Computed values

compound & space group & system & functional & remark & result & experimental value \\
\hline
Ruddlesden–Popper KLaTiO4 & - & (100) surface, 7.6 Å thick layer & DFT-LDA & doubtful: it includes the strain energy of another functional's geometry & surface energy γ 1.07 J/m² & - \\
Sc2YN3 & I4/mmm & (110) surface, 6.9 Å thick layer & PET-OMat-S (machine-learned potential) & - & surface energy γ 0.98 J/m² & - \\
YCI & - & sheet & DFT (PBE) & - & theoretical bandgap energy 0.00 eV & - \\
Ge3Si3C2 & Pmm2 & - & PBEsol+D3(BJ) & doubtful: the average over energy may be far from the value at the Fermi level itself, and can even change the other way & density of states within about 0.4 eV of the Fermi energy 0.166 states/eV per atom & - \\
Zn5Se3Te2 & Imm2 & - & DFT (PBEsol) & - & heat of formation -0.54 eV per atom & - \\
Hf2ZrMoPb2 & C2/m & - & PW91 & - & density of states within about 0.4 eV of the Fermi energy 0.586 states/eV per atom & - \\
InAgTe2 & P-42_1m & - & r2SCAN meta-GGA & - & theoretical bandgap energy 0.00 eV & InAgTe2 (I-42d): band gap = 0.99 eV (300 K, indirect, absorption) \\
Sn3SSeTe & P3m1 & (11-20) surface, 8.5 Å thick layer & optB86b-vdW & doubtful: it includes the strain energy of another functional's geometry & surface energy γ 0.41 J/m² & - \\
orthorhombic antimony selenide & - & two-dimensional structure, 2-layer slab & PBE0@PBE & - & CBM depth below vacuum 3.81 eV & Sb2Se3 (Pnma): electron affinity = 4.15 eV \\
MnP-type palladium monogermanide & - & (010) surface, 7.1 Å thick layer & DFT (PBE) & - & surface energy γ 1.05 J/m² & - \\
WMoS2Se2 & P3m1 & As atom occupying a S lattice site (next to 3 W), 1 of 8 replaced & PBE+D3(BJ) & - & length of lattice vector a 3.232 angstrom; length of lattice vector c 12.26 angstrom; mean distance between the dopant and its 3 nearest neighbours 2.527 angstrom; relative change in volume per atom -0.102 % & - \\
Ge4SSe3 & Pmc21 & sheet, 2 layers & r2SCAN meta-GGA & doubtful & CBM depth below vacuum 3.51 eV & - \\
SnSi3 & P-3m1 & - & DFT (PBE) & - & heat of formation 0.16 eV per atom & - \\
Ga4TeSe3 & P3m1 & Sb substituting for Te, 1 in 4 & PBE+D3 & doubtful & total magnetization of the cell 0.333 Bohr magnetons; largest local magnetic moment (spin contribution) 0.130 Bohr magnetons & - \\
In3P2Sb & P3m1 & S substituting for Sb, 1 in 4 & r2SCAN meta-GGA & - & length of lattice vector a 4.311 angstrom; length of lattice vector c 10.55 angstrom; mean distance between the dopant and its 4 nearest neighbours 2.672 angstrom; relative change in volume per atom -1.563 % & - \\
GaPO4 & I-4 & (100) surface, 9.9 Å film & DFT (PBEsol) & - & ionization potential 8.52 eV & - \\
ScAlN2 & P3m1 & - & DFT (PBEsol) & - & length of lattice vector a 3.311 angstrom; length of lattice vector c 15.47 angstrom & - \\
Al2NP & R3m & neutral O interstitial, under -1.5% of biaxial strain in the (0001) plane (on the ordered crystal's own axes), 28-atom cell & r2SCAN meta-GGA & - & theoretical energy gap between occupied and unoccupied states 0.000 eV & - \\
orthorhombic tungsten phosphide & - & (001) surface, 9.4 Å thick layer & DFT (PBEsol) & doubtful: it includes the strain energy of another functional's geometry & surface energy γ 2.57 J/m² & - \\
zinc blende ZnS & F-43m & (110) surface, 9.6 Å thick layer & MS2 & doubtful: it includes the strain energy of another functional's geometry & surface energy γ 0.50 J/m² & - \\
BN & Cmc21 & neutral N vacancy, under +1% of biaxial strain in the (11-20) plane, 32-atom cell, N-rich & PET-OMat-S (machine-learned potential) & - & formation enthalpy 5.63 eV & - \\
TaVC & P3m1 & - & DFT (PBEsol) & - & bulk modulus B 250 GPa & - \\
SnCSi14 & P-42m & neutral missing Si atom (site 3 of 5), 32-atom simulation cell, with respect to the elemental phases & DFT-LDA & doubtful: it includes the strain energy of another functional's geometry & formation enthalpy 3.39 eV & - \\
CoAg3Al6 & P3m1 & Pb atom occupying an Al lattice site (next to 1 Co), 1 of 18 replaced & DFT (PBE) & - & density of states within about 0.4 eV of the Fermi energy 0.301 states/eV per atom & - \\
A15 V3Ga & Pm-3n & Hg substituting for Ga, 12.5% Hg & DFT (PBE) & - & density of states within about 0.4 eV of the Fermi energy 1.421 states/eV per atom; largest local magnetic moment (spin contribution) 0.000 Bohr magnetons & - \\
RhNiAs & P4/nmm & - & optB86b-vdW & - & theoretical bandgap energy 0.00 eV & - \\
CoWP & Pnma & - & r2SCAN meta-GGA & - & length of lattice vector a 5.756 angstrom; cell length b 3.730 angstrom; length of lattice vector c 6.685 angstrom; theoretical density 12.67 g/cc; average nearest-neighbor distance ⟨d_NN⟩ 2.231 angstrom; closest atom–atom distance 2.167 angstrom & - \\
Sc2In3AlN6 & Pm & Pb atom occupying an In lattice site (site 2 of 3), 1 of 6 replaced & DFT-LDA & doubtful & total magnetization of the cell 0.000 Bohr magnetons; largest local magnetic moment (spin contribution) 0.000 Bohr magnetons & - \\
Mo4SSe7 & Pm & neutral Se on the Mo site (site 1 of 4), 24-atom supercell & PBE+D3(BJ) & - & total magnetization of the cell 0.025 Bohr magnetons; largest local magnetic moment (spin contribution) 0.004 Bohr magnetons & - \\
CdHgZn2Se4 & Pm & - & DFT (PBE) & - & theoretical density 5.894 g/cc; average nearest-neighbor distance ⟨d_NN⟩ 2.535 angstrom; mean bond length at the Cd site for 4-fold coordination 2.649 angstrom; mean bond length at the Hg site for 4-fold coordination 2.671 angstrom & - \\
ZrOSe & P2_13 & (001) surface, 11.6 Å thick layer & r2SCAN meta-GGA & - & theoretical bandgap energy 1.84 eV & - \\
WMoSe4 & Cc & sheet, 2 layers & PBE+D3(BJ) & doubtful & CBM depth below vacuum 3.81 eV & - \\